DFT results

harmonic transition-state theory on r²SCAN+rVV10//rev-vdW-DF2 run on the reaction RhO(CH2CHCHCH2)* → Rh(CH2CHCHCH2)* + O* on Rh(111) (remark: the same calculation in rev-vdW-DF2 missed its lab check on barriers; the saddle has no imaginary mode on a rigid slab; DFT didn't follow the whole path; the slab's lower magnetic state isn't used) finished: log10 k_f(200 °C) in s⁻¹ = 12.3, log10 k_f(300 °C) in s⁻¹ = 12.4, log10 k_f(400 °C) in s⁻¹ = 12.4, lg(k_rev/s⁻¹) at 300 °C, site-normalised, unit coverages = 10.9
PBE0-D3(BJ) run on gas-phase reaction Pd(thd)2 → Pd(thd) + thd, thd: 2,2,6,6-tetramethyl-3,5-heptanedionato finished: Pd-O bond length to the leaving ligand in the reactant = 1.972 Å, total bond order to the leaving ligand (Wiberg-Mayer analysis) = 0.80, Bader fragment charge of the leaving ligand before dissociation = -0.50 e, unrelaxed electronic dissociation energy = 425 kJ/mol
LAK on r²SCAN geometries run on indium zinc oxide (amorphous, 1 In per 1 Zn), O atom (bonded to 3 In and 1 Zn; 3.28 Å from the defect) at an O vacancy (charge +2; the missing O was bonded to 3 In and 1 Zn; nearest metals In at 2.1 Å, Zn at 2.5 Å, In at 2.6 Å, In at 2.6 Å and In at 3.5 Å) (remark: such values missed their lab check; a learned potential made the glass; includes a lasting rearrangement of the glass) finished: C_Q(¹⁷O) = 2.62 MHz
RPBE on rescaled rev-vdW-DF2 geometries run on one Ag-for-Si substitution 4.2 Å deep in TaSi2(10-12) with Si termination (remark: the same calculation in rev-vdW-DF2 missed its lab check on pure metals) finished: substitution energy E_sub (Ag on the Si site, elemental solid reference states) = 2.37 eV